Computed values

At the GGA-PBEsol level, orthorhombic La$_{2}$WO$_{6}$ (P2$_{1}$2$_{1}$2$_{1}$) (+2% uniaxial strain parallel to [010]) shows a strain energy of 2.142 meV per atom and an axial stress under uniaxial loading (tensile positive) of 2.539 GPa.

At the PET-OMAD-S (machine-learned potential) level, Sc3In2AlN6 (P3m1) shows a lowest optical-branch frequency at the BZ center (negative for an imaginary mode) of 81.62 1/cm.